| Formula | System | Functional | Remark | Core-level In 3d5/2 binding energy (from the vacuum level of the adsorbate-free surface, calibrated to one measured line) [eV] |
|---|---|---|---|---|
| amorphous InGaZnO4 surface with OH at an areal density of 6.9 nm⁻² | surface In atom (bonded to 4 O; 4.3 Å below the adsorbate-free surface's top heavy atom) beside the adsorbed product of the step O-H* + O-GaMe2* → (O)2GaMe* + CH4 (earlier: GaMe3 binds at O-H and loses Me as CH4), adsorbed at a surface density of 0.86 × 10¹⁴ per cm² | PBEsol ΔSCF on r2SCAN+rVV10 geometries | its lab check passed, but had no case like this; one small patch, and a learned potential made the glass; the surface is metastable, as it has a lower form; its calibration, in a metal, may not carry over; the product may have lower forms | 449.12 |
| C-type (bixbyite) In2O3(111) without adsorbates | surface In atom (bonded to 5 O, and to S of the adsorbate; 0.8 Å below the adsorbate-free surface's top heavy atom; one of 2 alike) beside reacted EtSH (split into C2H5S (on In) and H (on O)), adsorbed at a surface density of 0.56 × 10¹⁴ per cm² | r2SCAN ΔSCF on r2SCAN+rVV10 geometries | its lab check passed, but had no case like this; its calibration, in a metal, may not carry over; other products may be lower | 449.41 |